First-principles data

O vacancy near the interface of SiO2 on the (0001) and (000-1) faces of 4H-SiC, 3.5 Å into the amorphous SiO2 from interface 1, the Si face, (0001), of 4H-SiC against SiO2, total charge 0, reaction: Si-Si + H2 → Si-H + H-Si by RPBE + transition-state theory with a kT/h prefactor (remark: one path at one site in one model; not checked against measurements) -> log10(kf/s⁻¹) with zero-point energy correction at 125 °C -10.1, log10(kf/s⁻¹) with zero-point energy correction at 400 °C -0.4, log10 of the ZPE-corrected reverse rate constant in s⁻¹ at 125 °C -19.5, log10 of the ZPE-corrected reverse rate constant in s⁻¹ at 400 °C -6.0
O vacancy near the interface of nitrided SiO2 on Si(001), 1.2 Å into the amorphous SiO2 from interface 1, total charge 0, reaction: Si-Si + H2 → Si-H + H-Si by r²SCAN + transition-state theory with a kT/h prefactor (remark: one path at one site in one model; not checked against measurements) -> log10(kf/s⁻¹) with zero-point energy correction at 125 °C -17.4, log10(kf/s⁻¹) with zero-point energy correction at 400 °C -4.8, log10 of the ZPE-corrected reverse rate constant in s⁻¹ at 125 °C -13.0, log10 of the ZPE-corrected reverse rate constant in s⁻¹ at 400 °C -2.2
SiO2 layer on Si0.75Ge0.25(001) strained to match silicon in-plane, Si dangling bond (backed by two Si and one Ge, a model of the Pb1 centre) near the interface, 1.0 Å into the Si0.75Ge0.25 from interface 1, total charge 0, reaction: Si• + H2 → Si-H + H by HISS + transition-state theory with a kT/h prefactor (remark: one path at one site in one model; the same calculation in HSE06 missed its lab check) -> log10(kf/s⁻¹) with zero-point energy correction at 125 °C -0.6, log10(kf/s⁻¹) with zero-point energy correction at 400 °C 5.1, log10 of the ZPE-corrected reverse rate constant in s⁻¹ at 125 °C 10.7, log10 of the ZPE-corrected reverse rate constant in s⁻¹ at 400 °C 11.8